Calculated properties

Compound & Space group & System & Functional & Remark & Result \\
\hline
Ca$_2$Rh$_3$Pt & R$\bar{3}$m & cobalt-for-rhodium substitution (Co$_{Rh}$), 1 in 12 & PBEsol & - & ΔE$_{sub}$ 0.62 eV \\
Mn4Co3Ni & P4/mmm & - & r2SCAN & - & a 2.858 Å; cell parameter along the c axis 11.47 Å \\
GdAlH$_6$ & R$\bar{3}$m & - & HSE06 & - & net magnetic moment μ 0.88 μB/atom \\
Ti$_5$Pt$_4$NiGe$_5$ & Cm & neutral vacant germanium site (Va$_{Ge}$) (site 2 of 5), 45-atom cell & PBEsol & doubtful: the moment doesn't fit the electron count, so bands are partly filled on this k-mesh & total magnetic moment per cell 0.874 Bohr magnetons; maximum atom-resolved spin moment 0.111 Bohr magnetons \\
PdAg$_2$ & Pnma & (0 0 1) slab, 13.6 Å film & HSE06 & doubtful & E$_{vac}$ − E$_F$ 4.47 eV \\
Mg2Zn4S5Te & Cm & - & MACE-MPA-0 (machine-learned potential) & - & enthalpy of formation -0.90 eV per atom \\
Heusler NbRu$_2$Al & - & iron-for-aluminum substitution (Fe$_{Al}$), 1 in 8 & r2SCAN & - & a 6.155 Å; avg. dopant–NN distance (8 neighbors) 2.662 Å; lattice volume change on a per-atom basis -0.011 % \\
YbF3 & Pnma & (010) surface, 13.5 Å film & PBEsol & - & mean nearest-neighbor separation 2.197 Å; film thickness t from the outermost nuclear positions 12.61 Å; shortest interatomic distance 2.159 Å \\
CaPtGe & P$\bar{6}$2m & (10$\bar{1}$0) slab, 18.2 Å film & rev-vdW-DF2 & - & E$_{vac}$ − E$_F$ 3.02 eV \\
Fe$_2$CoNi$_3$ & P$\bar{3}$m1 & (11$\bar{2}$0) slab, 6.2 Å film & HSEsol & - & theoretical bandgap 0.00 eV \\
Y$_8$C$_3$N & R$\bar{3}$m & neutral vacant yttrium site (Va$_{Y}$) (next to 2 C and 1 N), 24-atom cell, from the pure elements & r2SCAN+SOC & - & E$_{form}$ 3.26 eV \\
Ti$_3$CoAl$_8$ & P2/m & - & r2SCAN & - & a 5.539 Å; b lattice parameter 3.904 Å; cell parameter along the c axis 8.656 Å \\
Ti$_2$CAs & R$\bar{3}$m & niobium-for-titanium substitution (Nb$_{Ti}$), 1 in 14 & r2SCAN & - & density of electronic states g(E) within roughly 0.4 eV on either side of the Fermi level 0.528 states/eV per atom \\
TiNb$_3$ & Fm$\bar{3}$m & (1 1 0) slab, 18.4 Å film & r2SCAN & - & mean nearest-neighbor separation 2.778 Å; film thickness t from the outermost nuclear positions 16.16 Å; shortest interatomic distance 2.689 Å \\
TiRu$_3$O$_8$ & P2/m & neutral vacant titanium site (Va$_{Ti}$), 48-atom cell, from the pure elements & MACE-MPA-0 (machine-learned potential) & - & E$_{form}$ 8.44 eV \\
KNbO3 & R-3 & (11-20) surface, 10.9 Å film & r2SCAN & - & mean nearest-neighbor separation 2.049 Å; film thickness t from the outermost nuclear positions 10.67 Å; shortest interatomic distance 1.773 Å \\
GeSi$_3$ & Pm & neutral vacant silicon site (Va$_{Si}$) (site 11 of 12), 32-atom cell & r2SCAN & - & theoretical occupied-unoccupied gap 0.000 eV \\
Sc$_4$Ru$_2$ZnGa & R$\bar{3}$m & aluminum-for-zinc substitution (Al$_{Zn}$), 1 in 4 & SG4 & - & density of electronic states g(E) within roughly 0.4 eV on either side of the Fermi level 0.560 states/eV per atom \\
PtGaAl$_4$ & I4$_1$/amd & (1 1 0) slab, 8.4 Å film & r2SCAN+SOC & doubtful & density of electronic states g(E) within roughly 0.2 eV on either side of the Fermi level 0.374 states/eV per atom \\
BaAu$_6$Ge & R$\bar{3}$m & - & PBEsol & - & enthalpy of formation -0.26 eV per atom \\
Pt$_2$PdAl & P4/mbm & - & r2SCAN+SOC & - & density of electronic states g(E) within roughly 0.4 eV on either side of the Fermi level 0.538 states/eV per atom \\
Al$_7$P$_4$Sb$_3$ & R3 & neutral vacant aluminum site (Va$_{Al}$) (site 1 of 3), 42-atom cell, from the pure elements & PBEsol & - & E$_{form}$ 4.30 eV \\
AuGa$_2$ & Fm$\bar{3}$m & (1 1 1) slab, 7.0 Å film & r2SCAN & - & density of electronic states g(E) within roughly 0.2 eV on either side of the Fermi level 0.388 states/eV per atom \\
In$_3$BiTe$_2$ & I4/mmm & tin-for-indium substitution (Sn$_{In}$) (next to 4 Bi and 2 Te), 1 in 15 & TM & - & density of electronic states g(E) within roughly 0.4 eV on either side of the Fermi level 0.376 states/eV per atom \\